Calculated properties

HSE06 on r2SCAN geometries predicts that an O atom (bonded to 4 In; to 5 In without the defect; 2.83 Å from the defect) at an O vacancy (charge 0; the missing O was bonded to 3 In and 1 Ga; nearest metals Ga at 1.6 Å, In at 2.0 Å, In at 2.3 Å, In at 2.7 Å and Ga at 3.4 Å) in amorphous In-Ga mixed oxide with a molar In-to-Ga ratio of 3:1 (remark: such values missed their lab check; a learned potential made the glass; it may ionize in a larger cell) has a quadrupole coupling C_Q of ¹⁷O of -1.98 MHz.